{"formula": "Ge2Sn2TeSSe2", "sg": "Cm", "xc": "DFT-r2SCAN", "remark": "doubtful: it includes the strain energy of another functional's geometry", "energy of mixing from GeSnSSe and GeSnTeSe in the Cm structure [meV/atom]": 20.73}